Crystal & Space group & Case & Functional & Remark & Result \\
\hline
Ga6As & R-3m & - & DFT (r2SCAN) & - & density 5.10 g/cm³; energy above competing phases 105 meV/atom; cohesive energy 2.87 eV/atom; states at Fermi level 0.12 per eV per atom \\
TaO & Pm-3m & wavelength: 633, thickness: 10 & r²SCAN, for the best-conducting or the mean polarisation & above a zero of ε1 at 1.59 eV that is too damped to count & energy of the lowest plasmon for the best-conducting or the mean polarisation 13.42 eV \\
BaTbCuO2(BO3) & P4bm & temperature: 300, mass of: Ba, mass: 40.0 & Boltzmann equation in r²SCAN+U, with Ba's mass set to 40 & - & mean width of the phonons, as a share of their frequency, at 300 K by the Boltzmann equation in r2SCAN+U, with one element's mass changed 3.15 %; share of the lattice thermal conductivity that is tunnelling between modes at 300 K by the Boltzmann equation in r2SCAN+U, with one element's mass changed 14.23 %; share of the heat-carrying phonons' scattering that is by four-phonon collisions at 300 K by the Boltzmann equation in r2SCAN+U, with one element's mass changed 8.9 %; free path beyond which half of the heat is carried at 300 K by the Boltzmann equation in r2SCAN+U, with one element's mass changed 13.9 nm \\
CrO(PO4) & P4/n & - & HSE06, on the structure from r²SCAN+rVV10, of the electrons alone, at long wavelengths & - & refractive index 1.988; birefringence 0.159 \\
CuMg2AlSe4 & I-42m & - & an optimally tuned hybrid with spin-orbit coupling & - & calculated band gap 3.17 eV \\
PtAs & Cmc2_1 & spin polarization neglected & DFT (r2SCAN) & - & energy of formation -0.25 eV per atom \\
Hf2NbIn & P4/mmm & - & r²SCAN+rVV10 & - & calculated band gap 0.00 eV \\
Mg3Ga2S6 & R3 & - & hybrid DFT (HSE06) & - & net moment 0.00 μB per atom \\